DFT results

## AgZn2GaS4 (I-42m), (100) surface, 13.7 Å film
HISS results
ionization potential (IP): 7.22 eV

## Al5P2AsSb2 (Imm2), (100) surface, 6.1 Å film
HSE06 results
ionization potential (IP): 5.58 eV

## H3OBr, sheet
HSE06 results
remark: doubtful
ionization potential (IP): 8.47 eV

## Hg2ZnSeTe2 (Cm), (010) surface, 6.6 Å film
PBEsol+D3 results
ionization potential (IP): 5.16 eV

## Ag2CdGeSeTe3 (Cm), (010) surface, 4.4 Å film
PBEsol results
ionization potential (IP): 5.25 eV

## (100)-oriented AgAuBr4Cl2Cs2 surface (I4/mmm, no. 139), 15.1 Å slab
PBEsol results
ionization potential (IP): 6.06 eV

## (101)-oriented AlGaSe4Sr surface (P4/nbm, no. 125), 4.8 Å slab
r²SCAN+rVV10 results
ionization potential (IP): 5.80 eV

## CaGa2SiN4 (I-42m), (100) surface, 7.4 Å film
LDA results
ionization potential (IP): 5.52 eV